| Crystal | Method | Remark | Thermal conductivity (Allen-Feldman, 300 K) [W/m·K] | Coefficient of thermal diffusivity at 300 K [mm²/s] |
|---|---|---|---|---|
| a-In-Sn-Zn-O (cation ratio In:Sn:Zn = 39:39:22) | r2SCAN+rVV10 | a learned potential made the glass; this method failed its lab check; its conductivities tend to be low | 0.807 | 0.319 |
| a-ZrTiBiOx (Zr:Ti:Bi = 50:36:14) | r2SCAN+rVV10 | a learned potential made the glass; this method failed its lab check; its conductivities tend to be low | 0.950 | 0.379 |
| a-Ge–Sb–S (17 at.% Ge, 33 at.% Sb and 50 at.% S) | r2SCAN+rVV10 | a learned potential made the glass; this method failed its lab check; its conductivities tend to be low | 0.165 | 0.119 |
| amorphous Hf65Al35 oxynitride with 50% N | r2SCAN+rVV10 | a learned potential made the glass; this method failed its lab check; its conductivities tend to be low | 0.788 | 0.321 |
| a-Ge–As–S (38 at.% Ge, 32 at.% As and 30 at.% S) | r2SCAN+rVV10 | a learned potential made the glass; this method failed its lab check; its conductivities tend to be low | 0.236 | 0.148 |
| a-In–Ge–Sb–Te (15 at.% In, 23 at.% Ge, 24 at.% Sb and 38 at.% Te) | r2SCAN+rVV10 | a learned potential made the glass; this method failed its lab check; its conductivities tend to be low | 0.163 | 0.128 |
| a-Ge–Sb–Te–Se (34 at.% Ge, 13 at.% Sb, 23 at.% Te and 30 at.% Se) | r2SCAN+rVV10 | a learned potential made the glass; this method failed its lab check; its conductivities tend to be low | 0.157 | 0.118 |
| a-TiNbHfOx (Ti:Nb:Hf = 54:40:6) | r2SCAN+rVV10 | a learned potential made the glass; this method failed its lab check; its conductivities tend to be low | 0.988 | 0.405 |
| a-Ge–S (27 at.% Ge and 73 at.% S) | r2SCAN+rVV10 | a learned potential made the glass; this method failed its lab check; its conductivities tend to be low | 0.178 | 0.141 |
| a-AlSiHfTiOx (Al:Si:Hf:Ti = 47:21:19:13) | r2SCAN+rVV10 | a learned potential made the glass; this method failed its lab check; its conductivities tend to be low | 0.935 | 0.403 |
| amorphous Sn76Zn13Ge11 oxide | r2SCAN+rVV10 | a learned potential made the glass; this method failed its lab check; its conductivities tend to be low | 0.796 | 0.321 |
| a-TaNbGeOx (Ta:Nb:Ge = 56:30:14) | r2SCAN+rVV10 | a learned potential made the glass; this method failed its lab check; its conductivities tend to be low | 0.707 | 0.331 |